First-principles data

According to PBEsol, a neutral fluorine-site vacancy (V_{F}) (3-fold site) in Cs2SbOF5 (space group No. 107) (pure-element reservoirs, 36-atom supercell) has a ΔE_f of 4.2 eV.
At the SevenNet-0 (machine-learned potential) level, a neutral aluminum-site vacancy (V_{Al}) in AlNaCs2F6 (space group No. 225) (pure-element reservoirs, 40-atom supercell) shows a ΔE_f of 15.2 eV.
According to LDA, a neutral lead-site vacancy (V_{Pb}) (next to 6 S) in Pb3S2Se (space group No. 123) (pure-element reservoirs, 24-atom supercell) (remark: doubtful: it includes the strain energy of another functional's geometry) has a ΔE_f of 3.0 eV.
At the PET-OMat-S (machine-learned potential) level, a neutral plutonium-site vacancy (V_{Pu}) in Ir2Pu (space group No. 227) (Pu-rich environment, 24 atoms per supercell) shows a ΔE_f of 3.7 eV.
At the PBEsol level, neutral zinc on the arsenic site (Zn_{As}) (4-fold site) in ZnPd4Ba2As3 (space group No. 115) (pure-element reservoirs, 30-atom supercell) shows a ΔE_f of 1.1 eV.
At the r²SCAN+SOC level, a neutral Al vacancy (site 3 of 5) in Ca2AgAl7 (space group P4mm) (40-atom cell, from the pure elements) (remark: doubtful: it includes the strain energy of another functional's geometry) shows a ΔE_f of 1.1 eV.
According to r²SCAN+SOC, a neutral silver-site vacancy (V_{Ag}) (next to 8 Ag and 4 Pd) in Ag5Pd2 (space group No. 2) (Ag-rich environment, 28 atoms per supercell) (remark: doubtful: it includes the strain energy of another functional's geometry) has a ΔE_f of 1.1 eV.
According to r²SCAN+rVV10, a neutral Cl vacancy in Rb2ThCl2I4 (space group C2/m) (36-atom cell, from the pure elements) (remark: doubtful: it includes the strain energy of another functional's geometry) has a ΔE_f of 4.6 eV.
According to r2SCAN, a neutral Pd-on-Ru antisite in V6RuPd (space group Pm-3) (32-atom cell, from the pure elements) has a ΔE_f of 0.6 eV.
At the PBEsol level, a neutral Mg-on-Ag antisite in BaMgAgGa (space group R3m) (32-atom cell, from the pure elements) shows a ΔE_f of 0.6 eV.
According to MACE-MPA-0 (machine-learned potential), a neutral strontium-site vacancy (V_{Sr}) in AuSr6Ba2 (space group No. 225) (pure-element reservoirs, 36-atom supercell) has a ΔE_f of 1.1 eV.
At the r2SCAN level, neutral interstitial oxygen (O_{i}) in CuZrSc4 (space group No. 123) (pure-element reservoirs, 24-atom supercell) shows a ΔE_f of -6.4 eV.